DFT results

1. isolated slab with 16 metal-atom layers built from bulk ferroelectric Pca21 ZrO2 in the (101) orientation, c as the polar axis, unpassivated, surface polarity assigned as cleaved: one-shot HSE06 on r2SCAN+rVV10 orbitals and geometries (remark: not checked against measurements) parent bulk phase energy with the monoclinic (P21/c) bulk set to zero 62.4 meV per cation
2. unsupported 5-cation-layer Hf0.5Zr0.5O2 (011) slab cleaved from the antipolar Pbca phase, bare slab with cations ordered in alternating Hf and Zr planes, Miller indices for a 10.0 × 5.2 × 5.1 Å cell: PBEsol on r2SCAN+rVV10 geometries (remark: not checked against measurements) parent bulk phase energy with the monoclinic (P21/c) bulk set to zero 40.9 meV per cation
3. free-standing HfO2(111) (rhombohedral R3 parent phase, thickness of 5 cation layers), indexed on a 5.1 × 5.1 × 5.1 Å cell, in-plane lattice relaxed, with areas as cut, bare, faces named by its polarization as cut: one-shot HSE06 on r2SCAN+rVV10 orbitals and geometries (remark: not checked against measurements) parent bulk phase energy with the monoclinic (P21/c) bulk set to zero 211.0 meV per cation